DFT results

formula; symmetry; case; functional; remark; result
ZnGa2Se4; Fd-3m; -3% uniaxial strain along [110]; DFT-r2SCAN; -; "energy relative to the unstrained cell 5.431 meV/atom; uniaxial stress, positive in tension -2.701 GPa"
Fe2 Ta3 Zr2; C2/m, No. 12; +1.2% biaxial strain in the (001) plane; PET-OMAD-S (machine-learned potential); -; "energy relative to the unstrained cell 2.579 meV/atom; mean in-plane stress, positive in tension 1.994 GPa"
D019 WCo3; P63/mmc; -2.4% biaxial strain in the (0001) plane; PET-OMat-S (machine-learned potential); -; "energy relative to the unstrained cell 24.34 meV/atom; mean in-plane stress, positive in tension -14.85 GPa"
rock-salt SnSe; Fm-3m; +2.25% biaxial strain in the (111) plane; WC; -; "energy relative to the unstrained cell 5.901 meV/atom; mean in-plane stress, positive in tension 1.670 GPa"
monteponite (CdO); -; +1% biaxial strain in the (001) plane; PET-MAD-S 1.6 (machine-learned potential); -; "energy relative to the unstrained cell 1.721 meV/atom; mean in-plane stress, positive in tension 2.052 GPa"
TaMo7; P4/mmm; -0.8% uniaxial strain along [110]; SevenNet-0 (machine-learned potential); -; "energy relative to the unstrained cell 0.398 meV/atom; uniaxial stress, positive in tension -0.970 GPa"
As7 B3 Ga4; R3m, No. 160; +1% biaxial strain in the (0001) plane; DFT-PBEsol; -; "energy relative to the unstrained cell 2.163 meV/atom; mean in-plane stress, positive in tension 1.842 GPa"
Al1 Ir6 Zn5; Immm, No. 71; +1% uniaxial strain along [100]; SevenNet-0 (machine-learned potential); -; "energy relative to the unstrained cell 0.580 meV/atom; uniaxial stress, positive in tension 1.456 GPa"
hexagonal delafossite ScCuO2; -; +1.5% shear strain between [11-20] and [1-100]; rigid-ion Morse (force field); -; "energy relative to the unstrained cell 0.699 meV/atom; shear stress 1.175 GPa"
Ti1 V2 W1; Immm, No. 71; -3% biaxial strain in the (100) plane; MACE-MPA-0 (machine-learned potential); -; "energy relative to the unstrained cell 22.43 meV/atom; mean in-plane stress, positive in tension -8.127 GPa"
Al3 As2 In1 Sb2; R3m, No. 160; -2.25% biaxial strain in the (0001) plane; mBEEF; -; "energy relative to the unstrained cell 11.78 meV/atom; mean in-plane stress, positive in tension -3.097 GPa"
Ge7Si; Cm; +2.25% uniaxial strain along [100]; Tersoff (force field); -; "energy relative to the unstrained cell 5.214 meV/atom; uniaxial stress, positive in tension 3.325 GPa"
Ag1 Cu2 I4; P-42m, No. 111; +2% biaxial strain in the (110) plane, other dimensions held; MACE-MPA-0 (machine-learned potential); -; "energy relative to the unstrained cell 3.274 meV/atom; mean in-plane stress, positive in tension 0.736 GPa"
Cd1 F6 Zr1; P-31c, No. 163; -0.5% biaxial strain in the (0001) plane; PET-MAD-S 1.6 (machine-learned potential); -; "energy relative to the unstrained cell 0.066 meV/atom; mean in-plane stress, positive in tension -0.136 GPa"
lithium niobite (LiNbO2); -; -3% uniaxial strain along [1-100]; PET-OMAD-S (machine-learned potential); -; "energy relative to the unstrained cell 9.928 meV/atom; uniaxial stress, positive in tension -11.22 GPa"
Ge1 Li4 S6 Si1; Cm, No. 8; -1.5% biaxial strain in the (001) plane; DFT-r2SCAN; -; "energy relative to the unstrained cell 2.374 meV/atom; mean in-plane stress, positive in tension -1.200 GPa"
C4H4O2; P21; +2% biaxial strain in the (001) plane; rVV10; -; "energy relative to the unstrained cell 0.346 meV/atom; mean in-plane stress, positive in tension 0.268 GPa"
As3 Cu1 Sn2; Cc, No. 9; +1.5% shear strain between [100] and [010]; PET-OMAD-S (machine-learned potential); -; "energy relative to the unstrained cell 0.441 meV/atom; shear stress 0.386 GPa"
Ba1 Cu2 O2; I41/amd, No. 141; +3% biaxial strain in the (001) plane, other dimensions held; DFT-r2SCAN; -; "energy relative to the unstrained cell 11.38 meV/atom; mean in-plane stress, positive in tension 3.780 GPa"
ordered LuSe0.8S0.2; I4/mmm, No. 139; -2% biaxial strain in the (001) plane; DFT-PBEsol; doubtful; energy relative to the unstrained cell 11.09 meV/atom
Al5 W1; R32, No. 155; +2% biaxial strain in the (10-10) plane, other dimensions held; EAM (force field); -; "energy relative to the unstrained cell 6.616 meV/atom; mean in-plane stress, positive in tension 2.843 GPa"
Ti3AlN; Pm-3m; +2.4% uniaxial strain along [001]; r2SCAN-L; -; "energy relative to the unstrained cell -0.141 meV/atom; uniaxial stress, positive in tension 0.746 GPa"
MnFe3Co3Pt; P4mm; -3% biaxial strain in the (001) plane, other dimensions held; PET-OMat-S (machine-learned potential); not the ground state; "energy relative to the unstrained cell 17.67 meV/atom; mean in-plane stress, positive in tension -5.154 GPa"
D022 TaPd3; -; +2.4% uniaxial strain along [100]; SevenNet-l3i5 (machine-learned potential); -; "energy relative to the unstrained cell 2.971 meV/atom; uniaxial stress, positive in tension 2.605 GPa"